| crystal | space group | system | functional | remark | result | measured |
|---|---|---|---|---|---|---|
| hexagonal MoP(11-20) slab | - | film thickness 4.8 Å | DFT (PBEsol) | doubtful | density of states within about 0.2 eV of the Fermi level 0.401 states/eV per atom | - |
| trigonal O2Ti(10-11) slab | P3_121 | film thickness 3.9 Å | MACE-MPA-0 (machine-learned potential) | - | surface energy 0.49 J/m2 | O2Ti (rutile, P42/mnm): mean surface energy 2.2 J/m² (anhydrous surface) |